DFT results

## oxygen vacancy near the a-HfO2/a-In2O3 interface, 1.3 Å into the amorphous In2O3 from interface 1, at a site bonded to 1 Hf + 3 In
HISS results
remark: one site in one model; shallow levels aren't counted; a nearby site is lower; a lower state of another sort isn't counted; a lower structure may be missing
stable charge across the gap of amorphous In2O3: 2 e